formula  space group  method  result
LiAg2SbCl6  R3  r²SCAN  m* of holes parallel to the (001) plane 4.9 m0; hole effective mass along c 5.6 m0
ScZn2Si2  C2/m  r²SCAN  density of states at the Fermi level 0.24 per eV per atom
CsNa2LiCl4  Cmcm  r²SCAN+rVV10  energy offset between the first and second valence bands 0.01 eV
Ni5Pt7  Pm  r²SCAN  magnetic moment 0.56 μB per atom
AgCoF4  P21/c  r²SCAN+U  nearest-neighbour bond length d(Co–F) 1.84 Å; nearest-neighbour bond length d(Ag–F) 2.26 Å
WFe3Ni12  P4/mmm  HSE  calculated band gap Eg 0.00 eV
AcGaTiO5  C2/c  r²SCAN  energy offset between the first and second valence bands 0.00 eV
Y2NiPt  Pmc21  r²SCAN  volume 21.2 Å³/atom